DFT results

Within transition-state theory on r2SCAN+rVV10, the reaction HfCl4 → HfCl3* + Cl* at a full inhibitor layer of acetic acid (bound by AcOH + OH* → C2H3O2* + H2O; 5.6 per nm²) on native copper oxide modeled as Cu2O(100) with 5.6 bridging OH nm⁻² (1.43 nm² supercell, gas pressure 10 Pa) (remark: not checked against measurements; a surface atom is drawn up, over an unknown barrier; from a constrained structure, not a true saddle; the top may be a constrained point on the way into the layer; with estimated vibrations) is found to have a log10 of the prefactor of the reaction from the adsorbed state in s⁻¹ at 250 °C of 13.1.
Within ωB97X-D3(BJ), gaseous Si(SiMe3)F3⁻ (doublet, anion of: trifluoro(trimethylsilyl)silane) (remark: the ion is at best metastable) is found to have a zero-point energy correction of 3.229 eV.
Within transition-state theory on ωB97M-V//r2SCAN+rVV10, the reaction O-HfBr3* + H2O → O-HfBr2(OH)* + HBr (co-reactant's ligand exchange; following O-H* + HfBr4 → O-HfBr3* + HBr; the grafted Hf is bonded to one O and one OH of the surface) on OH-terminated α-cristobalite SiO2(101), 4.9 single SiOH/nm² (A = 1.63 nm² per surface cell) (remark: r2SCAN+rVV10 missed its lab check on barriers; the products lie above the transition state) is found to have a log10 k (s⁻¹) for barrier crossing from the adsorbed state, 400 °C of 7.1.
Within LAK on r2SCAN geometries, an O atom (bonded to 3 In and 1 Zn; 3.86 Å from the defect) at interstitial H (charge -1; as H on metal; nearest metals In at 1.7 Å, In at 3.1 Å, In at 3.3 Å, Ga at 3.6 Å and Zn at 3.7 Å) in a-InGaZnO (In:Ga:Zn = 3:1:2) (remark: such values missed their lab check; a learned potential made the glass; usually not the lowest form at this charge) is found to have a ¹⁷O quadrupolar coupling constant C_Q of -3.17 MHz.
Within B3LYP-D4/C-PCM with 12 explicit outer waters, aqueous [WO3(C2H4NO2)(OH)]²⁻ (octahedral, singlet, ligand bound by 1 amine N and 1 carboxyl O; ligand, in any protonation state: glycinate) is found to have a mean tungsten–carboxyl oxygen bond length of 2.253 Å, an average distance from tungsten to the coordinated amino nitrogen of 2.352 Å, an average tungsten–oxo bond length of 1.791 Å, an average W–O distance to the hydroxo ligands of 2.040 Å, a number of hydrogen bonds donated to outer-sphere water molecules of 2 and a total number of HBs accepted from the outer solvating waters of 9.
LuPt2Si2 (I4/mmm, tetragonal) was studied in LAK (remark: not checked against measurements; the lattice has imaginary phonons at 295 K in one or more functionals), where its Fermi surface area (both spin channels included) equals 27.0 Å⁻², its vF (Fermi-surface average) equals 6.16 ×10⁵ m/s and its electronic density of states at the Fermi energy, N(EF) equals 0.510 states/(eV atom).
TiF4 adsorbate on dimerized Si0.5Ge0.5(100), 2×1 reconstruction, every dimer atom carrying exactly one H (intact molecule, surface coverage 0.82 nm^-2) was studied in rev-vdW-DF2//r2SCAN+rVV10 (remark: not checked against measurements; one random arrangement of the alloy), where its ΔE_ads (negative means binding) equals -0.25 eV.
H-doped SnO2 (P42/mnm, 3.12% of O sites substituted, 1.7×10²¹ cm⁻³) (neutral dopants in a periodic supercell, undoped r2SCAN lattice parameters, without SOC) was studied in LAK on r2SCAN geometries (remark: not checked against measurements; the Fermi level is uncertain), where its Fermi level relative to the conduction band minimum equals 1.029 eV.